Compound, Space group, System, Theory, Remark, Result
SnSi8C, R3m, "(11-20) surface, 3.8 Å film", HISS, doubtful: it includes the strain energy of another functional's geometry, γ_surf 0.77 J/m2
Sr₃Ga₂As₄, C2/c, -, r2SCAN meta-GGA, -, unit-cell parameter a 13.55 Å; lattice constant b 10.52 Å; unit-cell parameter c 6.838 Å
RhSn₂, I4/mcm, -, WC, -, electronic density of states near the Fermi level (within about 0.4 eV) 0.392 states/eV per atom
Sr2Au6Ge3, P31m, -, HSE12s, -, electronic density of states near the Fermi level (within about 0.4 eV) 0.350 states/eV per atom
Ca2Pd6Ga, C2/m, -, r2SCAN+rVV10, -, volume per atom 17.8 Å^3/atom
(100)-oriented AuSnAs surface, C2, 6.7 Å thin film, PBEsol+D3(BJ)+SOC, doubtful: it includes the strain energy of another functional's geometry, γ_surf 0.64 J/m2
Ti₃ZnC, R-3m, -, DFT (PBEsol), -, computed energy band gap 0.00 eV
fluorite-type PtSn₂, -, "substitutional Mn on the Sn site, 1 out of 16", DFT-LDA, doubtful: it includes the strain energy of another functional's geometry, ΔE_sub 1.14 eV
RbKAu2S2, Amm2, "As substituting for S (6-fold site), 1 in 8", DFT (PBEsol), -, computed largest eigenvalue gap in the neighborhood of the Fermi level 1.297 eV; computed energy gap between occupied and unoccupied states 0.126 eV
(100)-oriented Mg₂AgAlSe₄ surface, I-42m, 11.9 Å thin film, HSE06 hybrid DFT, -, ionization potential 6.52 eV
(110)-oriented HfAlC₂ surface, P4/mmm, 11.3 Å thin film, r2SCAN meta-GGA, -, workfunction 4.29 eV
BiRu₃O₆, R3, -, rMS-RPBEl, -, electronic density of states near the Fermi level (within about 0.4 eV) 0.628 states/eV per atom
V2RhC, P63/mmc, "neutral V vacancy, 32-atom cell, from the pure elements", r2SCAN+SOC, doubtful: it includes the strain energy of another functional's geometry, defect formation energy 3.82 eV
BaMgCu, P-62m, -, r2SCAN meta-GGA, -, volume per atom 28.6 Å^3/atom
Mg₂Ag₃In, Cmmm, "neutral C at an interstitial site, 36-site supercell, all Δμ = 0 relative to the elemental phases", DFT (PBEsol), -, defect formation energy 3.49 eV
WCoNi₂Si₅, P3m1, -, r2SCAN meta-GGA, -, volume per atom 13.3 Å^3/atom